{"formula": "monoclinic C9H20Cl4N4O2Si", "sg": "No. 4", "xc": "r²SCAN with spin–orbit coupling", "spin-orbit-induced spin splitting in the valence band [meV]": 0.00, "spin-splitting energy ΔE (CB) [meV]": 0.00}
{"formula": "trigonal CaLaCu2Ga2", "sg": "No. 164", "xc": "r2SCAN", "Fermi-level density of states [per eV per atom]": 0.81}
{"formula": "orthorhombic Cs2TiF5", "sg": "No. 47", "xc": "HSE06", "computed lowest direct bandgap [eV]": 3.27}
{"formula": "NH4LiBeF4", "sg": "Pna21", "xc": "r2SCAN", "conduction-band effective mass [m0]": 0.66}